We ran MACE-MPA-0 (machine-learned potential) on the Ba-Ag-Zn-Ga compound BaAgZn2Ga [#44] and found that its arithmetic mean of the Voigt and Reuss shear moduli is 14.10 GPa, its modulus of elasticity (Hill average) is 37.56 GPa, its polycrystalline Poisson's ratio ν (Hill average) is 0.332, its polycrystalline longitudinal elastic wave velocity vl is 2.978 km s⁻¹, its vt (polycrystal) is 1.494 km s⁻¹ and its elastic-constant Debye temperature TD is 174.3 K.
We ran PET-OMat-S (machine-learned potential) on the Zr-Al-Ga compound Zr8AlGa [#83] and found that its arithmetic mean of the Voigt and Reuss shear moduli is 32.11 GPa, its modulus of elasticity (Hill average) is 85.63 GPa, its c11 is 122.5 GPa, its c12 is 65.77 GPa, its c13 is 74.70 GPa and its c33 is 97.90 GPa.
We ran PBEsol on As1 Sb5 Sr2 [#8] and found that its arithmetic mean of the Voigt and Reuss shear moduli is 16.07 GPa, its modulus of elasticity (Hill average) is 42.02 GPa, its maximum zone-centre vibrational frequency of the computational cell is 194.0 1/cm, its mixing energy relative to SrSb3 and SrAs3 in the C2/m structure is 10.65 meV per atom, its polycrystalline Poisson's ratio ν (Hill average) is 0.307 and its polycrystalline longitudinal elastic wave velocity vl is 3.175 km s⁻¹.
When MgHgTe2 (magnesium mercury telluride) [#122] is calculated with PET-OMat-S (machine-learned potential), the arithmetic mean of the Voigt and Reuss shear moduli is 12.29 GPa, the modulus of elasticity (Hill average) is 32.98 GPa, the c11 is 43.44 GPa, the c12 is 29.94 GPa, the c13 is 29.96 GPa and the c33 is 45.94 GPa.
We ran PET-OMat-S (machine-learned potential) on YPt2B2C [I4/mmm] and found that its arithmetic mean of the Voigt and Reuss shear moduli is 83.00 GPa, its modulus of elasticity (Hill average) is 219.3 GPa, its c11 is 293.1 GPa, its c12 is 167.2 GPa, its c13 is 141.6 GPa and its c33 is 356.9 GPa.
When As4 Ga5 P1 [#82] is calculated with MACE-MPA-0 (machine-learned potential), the arithmetic mean of the Voigt and Reuss shear moduli is 37.48 GPa, the modulus of elasticity (Hill average) is 95.41 GPa, the c11 is 111.3 GPa, the c12 is 44.68 GPa, the c13 is 53.25 GPa and the c33 is 105.0 GPa.
When Th3P4 (thorium phosphide) [#166] is calculated with PBEsol, the arithmetic mean of the Voigt and Reuss shear moduli is 23.66 GPa, the modulus of elasticity (Hill average) is 64.35 GPa, the c11 is 135.1 GPa, the c12 is 96.85 GPa, the c13 is 76.09 GPa and the c33 is 64.88 GPa.
We ran PET-OMat-S (machine-learned potential) on Y2IrAuC (yttrium iridium gold carbide) [#123] and found that its arithmetic mean of the Voigt and Reuss shear moduli is 54.90 GPa, its modulus of elasticity (Hill average) is 142.5 GPa, its c11 is 193.2 GPa, its c12 is 41.46 GPa, its c13 is 60.29 GPa and its c33 is 414.0 GPa.